Computed values

Ta2C (space group P-3m1), V migration by the interstitial mechanism by optB86b-vdW on r²SCAN geometries (remark: not checked against measurements) => migration barrier within the (001) plane 2.79 eV, upper bound on the migration barrier for three-dimensional diffusion 4.11 eV, highest saddle-point energy along the V diffusion path relative to bulk V 8.17 eV
SiH3N(CH3)2* dissociation into SiH2N(CH3)2* and H* on the Si-terminated (112) surface of tetragonal MoSi2 with 19.4 preadsorbed Mo atoms per nm², surface cell area 1.24 nm² by harmonic transition-state theory on optB88-vdW//rev-vdW-DF2 (remark: the same calculation in rev-vdW-DF2 missed its lab check on clean surfaces' barriers; the surface itself rearranges; the layer rearranges into a lower form than its reference; the barrier may be far too high, as the top wasn't joined to the reactant; no saddle, as the path falls straight to the products; may be too fast, as any rise to the separated fragments isn't counted; further bonds break past the saddle) => log10 of the fraction of gas-phase collisions with the surface that lead to reaction at 300 °C 0.0
O-covered (23.0 per nm²) rearranged C54-TiSi2(001), starting from the bare surface, reaction O(g) → O(surface), 1.57 nm² surface cell by RPBE//r²SCAN+rVV10 (remark: not checked against measurements; a rebuilt layer, which a real surface needn't reach) => mean reaction energy between zero coverage and this coverage -6.57 eV
reaction of Al(CH3)2Cl with CH3SH to form Al(CH3S)(CH3)Cl and CH4 in the gas phase by PBE0-D3(BJ)//ωB97X-D3(BJ) (remark: the same calculation in ωB97M-V missed its lab check on activation energies) => activation enthalpy ΔH‡ at 298 K for the singlet pathway from isolated reactants -1.2 kJ/mol
amorphous In-Ga mixed oxide with a molar In-to-Ga ratio of 1:1, O atom (bonded to 3 In; to 3 In and 1 Ga without the defect; 2.26 Å from the defect) at an O vacancy with one H 3.2 Å away (charge -1; as H on metal; the missing O was bonded to 3 In and 1 Ga; the metals nearest to the vacant site are Ga at 1.7 Å, In at 1.8 Å, In at 2.5 Å, Ga at 3.6 Å and Ga at 3.7 Å) by r²SCAN (remark: not checked against measurements; a learned potential made the glass; metals trap two of the electrons, and in HSE06 such forms are almost never as stable as charge +1; without the cell's charged background, about 0.2 eV higher per unit of positive charge; with the core hole its sign may differ) => initial-state oxygen 1s core-electron binding energy minus its mean value in the film without defects -0.58 eV, defect-induced initial-state shift in the O 1s binding energy of the same atom -0.15 eV
reaction Ru(acac)2(CO)2* → Ru(acac)(CO)2* + acac* on Ru(0001) precovered with 7.5 O per nm², 1.59 nm² cell, acac: acetylacetonate by RPBE//rev-vdW-DF2 (remark: any barrier to entering the layer is left out; only an estimate, as no saddle converged) => apparent activation barrier, referenced to the gas-phase reactant 2.47 eV
the reaction Cu(cyclo[CCH2CH2CHCHCH2CH2CH])(hfac)* → Cu(hfac)* + cyclo[CCH2CH2CHCHCH2CH2CH]* on Al/Cu-terminated θ-CuAl2(101), hfac: hexafluoroacetylacetonate by RPBE//rev-vdW-DF2 (remark: the saddle has no imaginary mode on a rigid slab; the barrier may be too low, as DFT didn't follow the whole path) => energy barrier for the surface reaction from the adsorbed initial state 0.04 eV
TiB2 (space group P6/mmm, no. 191), Cr_i by RPBE on r²SCAN geometries (remark: not checked against measurements; may not be converged with the cell's size) => solution energy of Cr relative to bulk Cr 9.17 eV
gaseous CH3N(CH3)Si(CH3)2PH2 by ωB97X-D3(BJ) => dipole moment μ 1.59 D
amorphous Ga-Zn mixed oxide with a molar Ga-to-Zn ratio of 2:1, O atom (bonded to 1 Ga and 3 Zn; 3.95 Å from the defect) at interstitial H (charge +1; as a hydroxyl; nearest metals Zn at 2.4 Å, Zn at 2.5 Å, Ga at 2.6 Å, Zn at 2.7 Å and Ga at 3.0 Å) by LAK on r²SCAN geometries (remark: such values missed their lab check; a learned potential made the glass; includes a lasting rearrangement of the glass) => ¹⁷O quadrupole coupling constant (C_Q) -2.98 MHz
an N dangling bond (backed by three Ga) with S in place of the N near the interface of SiO2 on the polar faces of Al0.25Ga0.75N, 1.1 Å into the Al0.25Ga0.75N from interface 2, the N face, (000-1), of Al0.25Ga0.75N against SiO2 by TASK (remark: one site in one model; one charge is only metastable; the carrier is trapped on other atoms nearby; the same calculation in HSE06 missed its lab check) => trap energy ET − EV for the +2/+1 transition, with respect to the Al0.25Ga0.75N valence band -0.98 eV
hydroxyl-covered monoclinic HfO2(001) with 7.6 bridged OH groups per nm², band of the bend of OH bonded to three Hf (mixed with the bend of OH bonded to two Hf; the lower in wavenumber of 2 such; one mode per cell) at the reacting site before the step O-H* + O-HfCl3* → (O)2HfCl2* + HCl (earlier: HfCl4 binds at O-H and loses Cl as HCl; one surface proton had also moved), cell area 1.1 nm² by r²SCAN+rVV10 (remark: not checked against measurements; less sure, as it couples to atoms that were held) => absolute IR intensity A per cell (E-field perpendicular to the surface) 13 km/mol
amorphous In-Ga-Zn oxide (In:Ga:Zn = 5:1:3), H on metal at an O vacancy holding two H (charge +2) by LAK on r²SCAN geometries (remark: such values missed their lab check, which had only other elements; a learned potential made the glass; some sites include a lasting rearrangement of the glass) => arithmetic mean of the ²H C_Q magnitudes at 6 sites 0.054 MHz, min. absolute ²H QCC (C_Q, 6 sites) 0.046 MHz, highest absolute value of C_Q(²H) across 6 sites 0.066 MHz, ²H NQCC (C_Q) magnitude scatter (1σ, N = 6 sites) 0.009 MHz
Si(001)-(2×1) with its outermost layer of Ge, otherwise H-terminated, band of the rock of SiH2 bonded to two Ge (one mode per cell) at the reacting site before the step SiH2* → Si* + H2(g) (bridging the two atoms of one dimer (Ge and Ge)), cell area 2.4 nm² by PBEsol (remark: not checked against measurements) => absolute IR intensity A per cell (E-field perpendicular to the surface) 0.0 km/mol
subsurface F_i beneath Ni/Si-terminated NiSi(010), axes b < a < c, 1.7 F atoms/nm², most stable site 2.15 to 4.3 Å deep by rev-vdW-DF2 => lowest of the three F normal-mode frequencies in a rigid host 170 cm^-1, F vib. freq. (fixed host, 2nd highest of 3 modes) 240 cm^-1, highest of the three F normal-mode frequencies in a rigid host 539 cm^-1
ZnO, Ni_Zn, charge 0, spin 1, about Cs symmetry, nucleus: Ni with 4 O at 1.96 to 1.99 Å, part of the defect and with the most spin by HSE06 (remark: not checked against measurements) => nuclear quadrupole coupling constant e²qQ/h of ⁶¹Ni -30.4 MHz, η 0.30
GaN (space group F-43m, no. 216), under uniaxial tension along [110], all other stress components relaxed by r²SCAN => [001] lateral strain at a longitudinal tensile strain of 30% -20.7 %, [001] lateral strain at a longitudinal tensile strain of 32.5% -24.6 %
Ge(111), with one H on each top Ge atom, etch step (*Ge)SiH2(OH) + HF(g) + H2O(g) → *GeH + H2O(g) + SiH2F(OH)(g) (HF breaking the last Si-Ge back bond, with H2O as the proton's relay), 1.25 nm² cell by HSE06-D3(BJ)//r²SCAN+rVV10 with a ωB97M-V cluster correction (remark: not checked against measurements) => simultaneous adsorption energy of both reactant molecules (below zero when bound) -0.86 eV, overall reaction energy (isolated reactants to isolated products) -1.10 eV, reaction energy from separated reactants to adsorbed products -1.57 eV, energy to remove the two co-adsorbed product molecules to the gas phase 0.47 eV
initially clean Al(111) with 10.9 F atoms added per nm², recoil ejection of F from the surface, momentum imparted along the outward normal to the topmost atom, F, held to the surface by 1 F-Al bond, 0.83 nm² surface cell at 0 K by r²SCAN (remark: this method missed its lab check on differences between elements' cohesive energies) => unrelaxed binding energy of F (cost of removal as a neutral atom, all atoms fixed) 7.04 eV
AlN, K_Al, charge +1, spin 3/2, about C3v symmetry, nucleus: N with 3 Al at 1.82 to 1.83 Å and 1 K at 2.39 Å, 3.78 Å from the atom with the most spin by HSE06 (remark: a state with opposed spins is lower; the ground state is unsure) => ¹⁴N Fermi contact hyperfine constant 0.50 MHz, ¹⁴N dipolar HFCC A_dip (A∥ = A_iso + 2A_dip) 0.70 MHz, ¹⁴N quadrupole coupling constant e²qQ/h -0.65 MHz, η 0.00, atomic spin population (Voronoi partitioning) 0.037 electrons, Ns↑ − Ns↓ in the atom's PAW sphere 0.001 electrons
InP, H_i–H_i complex, charge 0, D2d symmetry, atom: the other of the defect's two H, with 1 H as neighbours by r²SCAN => largest principal self-force constant with all other atoms frozen 32.7 eV/Å², intermediate principal value of the onsite force-constant tensor Φii (all other atoms clamped) 1.59 eV/Å², smallest eigenvalue of the on-site force-constant matrix with all other atoms held fixed 0.27 eV/Å², harmonic ZPE(H) − ZPE(D) 55 meV
amorphous Ga-Zn mixed oxide with a molar Ga-to-Zn ratio of 1:5, Zn atom (with a share of the trapped electrons; neighbours O at 1.96 and 1.98 Å; nearest metal Zn at 2.35 Å; 3.87 Å from the defect) at interstitial H (charge -1; as a hydroxyl; nearest metals Zn at 2.4 Å, Zn at 2.5 Å, Zn at 2.6 Å, Zn at 2.6 Å and Zn at 2.8 Å) by r²SCAN ΔSCF (remark: not checked against measurements; a learned potential made the glass; it may ionize in a larger cell; metals trap two of the electrons, and in HSE06 such forms are almost never as stable as charge +1; includes a lasting rearrangement of the glass; without the cell's charged background, about 0.2 eV higher per unit of positive charge) => ΔBE(Zn 2p) relative to the Zn mean in the defect-free film 0.11 eV
amorphous In-Ga-Zn-O (In:Ga:Zn = 2:3:1), O atom (bonded to 3 In and 1 Zn at 1.95 to 2.21 Å), defect-free quenched configuration #4 by LAK on r²SCAN geometries (remark: such values missed their lab check; a learned potential made the glass) => ¹⁷O quadrupole coupling constant (C_Q) -1.16 MHz
reaction Sc(MeCp)3* → Sc(MeCp)2* + (MeCp)* on Al/Sc-terminated Al3Sc(111) precovered with 15.3 Al per nm², surface cell area 2.03 nm² by r²SCAN+rVV10//rev-vdW-DF2 (remark: the same calculation in rev-vdW-DF2 missed its lab check on clean surfaces' barriers; the barrier may be too high, as the path starts above the reactants' lowest state; only an estimate, as no saddle converged) => apparent activation barrier, referenced to the gas-phase reactant -0.22 eV